Simulation summary

MACE-MPA-0 (machine-learned potential) gives Ti₆InSn (P6̄m2) an elastic stiffness coefficient c44 of 28.63 GPa, a Poisson's ratio (Voigt–Reuss–Hill average) of 0.430, a longitudinal sound speed in the polycrystalline material of 4.798 km/s, a vt (polycrystal) of 1.679 km/s and a Debye characteristic temperature from elastic data of 216.8 K.

SevenNet-l3i5+D3(BJ) (machine-learned potential) predicts that CaIn₂O₄ (Cmcm) (under biaxial strain of +0.5% in the (100) plane) has a lowest optical phonon frequency at Γ (imaginary shown as negative) of 51.22 cm-1.

HSE06 gives LiAg₂NbSe₄ (P4̄2m) a calculated VBM–CBM gap of 2.0 eV.

r2SCAN predicts that In₄PAsN₂ (P4̄2m) has an arithmetic mean of the Voigt and Reuss shear moduli of 36.05 GPa, a VRH Young's modulus of 95.37 GPa, an elastic stiffness coefficient c11 of 126.4 GPa, an elastic stiffness coefficient c12 of 73.47 GPa, an elastic stiffness coefficient c13 of 73.42 GPa and an elastic stiffness coefficient c33 of 115.0 GPa.